{"formula": "MgLaPdSi2", "sg": "I-4m2", "xc": "r2SCAN", "formation energy [eV per atom]": -0.8}
{"formula": "ZrHf2S6", "sg": "P-31m, trigonal", "xc": "HSE06+D3(BJ)", "remark": "doubtful: it includes the strain energy of another functional's geometry", "formation energy [eV per atom]": -1.9}
{"formula": "Pd2Au8Ag", "sg": "C2/m", "xc": "PET-OMat-S (machine-learned potential)", "formation energy [eV per atom]": -0.1}
{"formula": "Mg2Cd3S3Se2", "sg": "Imm2", "xc": "AM05", "formation energy [eV per atom]": -0.9}